DFT results

Q: What does r2SCAN+rVV10 give for Cl5OTe7W (Pcca)?
A: The theoretical E_g is 0.61 eV.

Task: estimate the r2SCAN result for B12MgSr (P4/mmm).
Answer: ab-plane effective electron mass 0.26 m₀ and electron effective mass along c 0.35 m₀

Q: What does r2SCAN give for Ag2AuCu2Zn2 (C2/m)?
A: The spectral reflectance R(λ) at 450 nm is 49 %, the spectral reflectance R(λ) at 550 nm is 83 %, the spectral reflectance R(λ) at 633 nm is 92 % and the spectral reflectance R(λ) at 650 nm is 92 %.

Task: estimate the r2SCAN+U result for CaCoMg30O32 (P4/mmm).
Answer: on-site magnetic moment m_Co 2.56 Bohr magnetons

Q: What does r2SCAN give for Al4CuY3 (Pmmn)?
A: The Y 4d orbital occupancy per atom is 2.1, the yttrium 4d band centre (filled states only, Fermi level at zero) is -1.82 eV, the Cu 3d orbital occupancy per atom is 9.7, the copper 3d band centre (filled states only, Fermi level at zero) is -3.62 eV, the Al 3p orbital occupancy per atom is 2.4 and the aluminum 3p band centre (filled states only, Fermi level at zero) is -2.48 eV.

Q: What does r2SCAN+rVV10 give for C16H11N4O3Re (P-1)?
A: The n-type DOS effective mass is 9.6 m₀, the CB effective density of states at room temperature is 7.5e+20 cm^-3, the CB1–CB2 separation is 0.07 eV, the hole eff. mass is 36 m₀, the density-of-states mass m_d* for holes is 13 m₀ and the effective DOS N_v (T = 300 K) is 1.2e+21 cm^-3.

Q: What does r2SCAN+rVV10 give for BaCu2Te2 (Fddd)?
A: The electron band mass is 0.52 m₀.

Task: estimate the r2SCAN result for LaPbPd (P-62m).
Answer: V_zz(La) -1.43 ×10²¹ V/m², La quadrupolar asymmetry parameter η_Q 0.62, absolute value of eQV_zz/h at the lanthanum nucleus 7.11 MHz, highest La NQR frequency 1.46 MHz, V_zz(Pb) 23.7 ×10²¹ V/m² and Pb quadrupolar asymmetry parameter η_Q 0.07